DFT results

formula; symmetry; system; functional; result
Nb2CN; R-3m; -; DFT-r2SCAN; bulk modulus 311 GPa
HfMnP (hafnium manganese phosphide); No. 62; (013) face; DFT-r2SCAN; surface energy 2.06 J/m²
Nb4Mn3Ge; I4/mmm; double counting: fixed, bands: r2scan, kelvin: 600; r2SCAN+DMFT at 600 K with a fixed double counting; magnetic ions' share of the states at the poorer edge of the gap by DMFT, taken as 0 if there is no gap or a wide band sets it 0.00 %
Ti-Mn-Al compound Ti7MnAl24; No. 221; -; DFT-r2SCAN; "largest atomic moment 3.47 μB; magnetisation 0.11 T; size of the spin polarisation at Fermi level 2 %; lead of parallel spins over the best other order 44 meV per magnetic atom"
MgNiFe2Mo2O8; No. 12; -; r2SCAN+U, by a search for non-collinear orders; net moment with spins free to turn 4.32 μB per formula unit
Cs2ZnOF2; No. 63; -; DFT-r2SCAN; "density 4.54 g/cm³; energy above competing phases 158 meV/atom; cohesive energy 3.51 eV/atom"
Rh2BeSi (rhodium beryllium silicide); No. 225; -; DFT-r2SCAN; bulk modulus 255 GPa
Cr2VO6 (chromium vanadium oxide); No. 136; -; r2SCAN+U; volume 9.6 Å³ per atom
ZnB2O4; No. 148; -; DFT-HSE06; volume 8.4 Å³ per atom
FeSc2TaS6 (iron scandium tantalum sulfide); No. 11; -; r2SCAN+rVV10; energy of formation -1.53 eV per atom
AlZrF7 (aluminum zirconium fluoride); No. 14; NM calculation; r2SCAN+U+rVV10; energy of formation -3.98 eV per atom
CuAl2-type FeGe2(112); -; -; DFT-r2SCAN; work function 4.33 eV
Y3VC2N2; P63/mmc; -; DFT-r2SCAN; energy of formation -1.24 eV per atom
Ge5Si3O16; No. 65; -; a learned potential, quasi-harmonic to first order, on a structure that the potential relaxed and DFT didn't; "mean linear thermal expansion at 300 K by a learned potential 4.3 10⁻⁶/K; mean linear thermal expansion from 300 to 1000 K by a learned potential 6.0 10⁻⁶/K; mean Grüneisen parameter at 300 K by a learned potential 1.17; thermal pressure coefficient at 300 K by a learned potential 3.49 MPa/K; thermal expansion along a at 300 K by a learned potential 5.7 10⁻⁶/K; thermal expansion along b at 300 K by a learned potential 5.2 10⁻⁶/K"
Ca2GaSnN3; P-1; -; DFT-r2SCAN; net moment 0.00 μB per atom
InO; P63/mmc; no spin; DFT-r2SCAN; energy of formation -1.45 eV per atom